DFT results

Q: What does GGA-PBEsol give for LiMgCo12P8 (P-6m2, no. 187) (remark: doubtful: it includes the strain energy of another functional's geometry)?
A: The ΔH_mix relative to MgCo6P4 (P-6m2) and LiCo6P4 (P-6m2) is -1.439 meV/atom.